Simulation summary

Crystal, Space group, Method, Remark, Formation energy per atom [eV per atom]
AuCuBr6, P3, LDA, doubtful: it includes the strain energy of another functional's geometry, -0.40
La₃B₂C₂O₂, #12, SCAN, doubtful: it includes the strain energy of another functional's geometry, -1.55